Simulation summary

Crystal  Case  Theory  Remark  Reaction energy from total electronic energies [eV]  Reaction free energy ΔG(T = 200 °C, pi = 1 bar for each gas) [eV]  Reaction free energy ΔG(T = 300 °C, pi = 1 bar for each gas) [eV]  Reaction free energy ΔG(T = 400 °C, pi = 1 bar for each gas) [eV]
reaction Ru(C2H5)Cp(CO)2(g) + 5 NH3(g) → Ru(s) + C2H4(g) + 5 HCN(g) + 2 CO(g) + 8 H2(g)  -  optB88-vdW//rev-vdW-DF2  this method missed its lab check, putting depositions too far uphill  12.11  3.53  2.17  0.78
the reaction Ru(tmm)(CO)3(g) + SiH3CH3(g) → RuSi(s) + 5/3 CH3CCH(g) + 3 CO(g) + 8/3 H2(g)  tmm: trimethylenemethane  optB88-vdW//rev-vdW-DF2  this method missed its lab check, putting depositions too far uphill  4.51  0.43  -0.31  -1.05
net reaction RhH(PF3)4(g) + 2H2O2(g) = Rh(s) + 4POF3(g) + (5/2)H2(g)  -  optB88-vdW//rev-vdW-DF2  this method missed its lab check, putting depositions too far uphill  -6.46  -8.81  -9.21  -9.59
the reaction MoOF4(g) + 2/9 (CH3)3CNH2(g) → Mo(s) + 7/9 CF2O(g) + 1/9 CO2(g) + 1/9 N2(g) + 22/9 HF(g)  -  optB88-vdW//rev-vdW-DF2  this method missed its lab check, putting depositions too far uphill  3.54  2.00  1.70  1.40
reaction Ta(N(CH3)2)5(g) + 3/2 [AlH(CH3)2]3(g) → Al3Ta(s) + 3/2 Al(CH3)3(g) + 5 CH3NCH2(g) + 5/2 H2(g) + 9/2 CH4(g)  -  RPBE//rev-vdW-DF2  this method missed its lab check, putting depositions too far uphill  2.10  -5.79  -7.28  -8.75
deposition of MoSi2(s) from Mo(PF3)6(g) and 2/3 Si3H8(g), releasing 6 PF3(g) and 8/3 H2(g)  -  optB88-vdW//rev-vdW-DF2  this method missed its lab check, putting depositions too far uphill  1.65  -3.67  -4.66  -5.64
the reaction Co(CO)3(NO)(g) + 3 H2O(g) → Co(s) + 3 CO2(g) + 3 H2(g) + NO(g)  -  rev-vdW-DF2  this method missed its lab check, putting depositions too far uphill  1.56  -0.41  -0.71  -1.01
reaction Al(C2H5)3(g) + 1/3 [CuI]3(g) → Cu(s) + Al(C2H5)2I(g) + 1/2 C2H4(g) + 1/2 C2H6(g)  -  rev-vdW-DF2  this method missed its lab check, putting depositions too far uphill  -0.94  -1.31  -1.39  -1.47
reaction 3 NiSi(s) + Si3H8(g) → 3 NiSi2(s) + 4 H2(g)  -  rev-vdW-DF2  not checked against measurements  -0.84  -2.31  -2.58  -2.85
PtSi(s) formation via PtF6(g) + 5/2 SiH3N(CH3)2(g) → PtSi(s) + 3/2 SiF4(g) + 5/2 HN(CH3)2(g) + 5/2 H2(g)  -  RPBE//rev-vdW-DF2  this method missed its lab check, putting depositions too far uphill  -16.66  -18.07  -18.38  -18.70
reaction Ir(acac)3(g) + 69/2 O3(g) → Ir(s) + 15 CO2(g) + 69/2 O2(g) + 21/2 H2O(g)  acac: acetylacetonate  rev-vdW-DF2  this method missed its lab check, putting depositions too far uphill  -116.49  -133.10  -136.64  -140.10
the reaction Ti(C6H6)2(g) + 1/2 [AlCl3]2(g) + 3/2 H2(g) → TiAl(s) + 2 C6H6(g) + 3 HCl(g)  -  optB88-vdW//rev-vdW-DF2  this method missed its lab check, putting depositions too far uphill  3.14  1.77  1.48  1.20
reaction Ti(C6H6)2(g) + 3 Al(CH3)3(g) + 9/2 H2(g) → Al3Ti(s) + 2 C6H6(g) + 9 CH4(g)  -  optB88-vdW//rev-vdW-DF2  this method missed its lab check, putting depositions too far uphill  -7.04  -6.87  -6.99  -7.08
the reaction 3/2 RuSi(s) + SiH3Cl(g) → 3/4 Ru2Si3(s) + 1/4 SiCl4(g) + 3/2 H2(g)  -  r2SCAN+rVV10//rev-vdW-DF2  not checked against measurements  -0.55  -0.85  -0.91  -0.97
reaction Ni(CH2CHCH2)Cp(g) + SiH3N(CH3)2(g) → NiSi(s) + 8/5 CpH(g) + CH3NCH2(g) + 11/5 H2(g)  -  rev-vdW-DF2  this method missed its lab check, putting depositions too far uphill  0.07  -1.88  -2.22  -2.56
reaction [RhCl(CO)2]2(g) + SiHCl3(g) + 2 H2(g) → Rh2Si(s) + 4 CO(g) + 5 HCl(g)  -  r2SCAN+rVV10//rev-vdW-DF2  this method missed its lab check, putting depositions too far uphill  3.60  -0.02  -0.72  -1.41